Computed values

Calculations on Ga2Al2Sn (space group P4/mbm) with r2SCAN yield an imaginary part of the dielectric constant due to interband transitions at 3 eV of 5.6 and an imaginary part of the dielectric constant due to interband transitions at 5 eV of 1.1.

With r2SCAN, we obtain for Ta5NbRu6 (space group Immm) an imaginary part of the dielectric constant due to interband transitions at 3 eV of 26 and an imaginary part of the dielectric constant due to interband transitions at 5 eV of 16.

Calculations on CaMgAgZn2 (space group Imm2) with r2SCAN yield an imaginary part of the dielectric constant due to interband transitions at 0.5 eV of 78, an imaginary part of the dielectric constant due to interband transitions at 0.75 eV of 32, an imaginary part of the dielectric constant due to interband transitions at 1 eV of 22, an imaginary part of the dielectric constant due to interband transitions at 1.25 eV of 21, an imaginary part of the dielectric constant due to interband transitions at 1.5 eV of 23 and an imaginary part of the dielectric constant due to interband transitions at 2 eV of 5.3.

With r2SCAN, we obtain for Y2NiRu (space group Fm-3m) an imaginary part of the dielectric constant due to interband transitions at 0.5 eV of 74, an imaginary part of the dielectric constant due to interband transitions at 0.75 eV of 60, an imaginary part of the dielectric constant due to interband transitions at 1 eV of 47, an imaginary part of the dielectric constant due to interband transitions at 1.25 eV of 27, an imaginary part of the dielectric constant due to interband transitions at 1.5 eV of 17 and an imaginary part of the dielectric constant due to interband transitions at 2 eV of 12.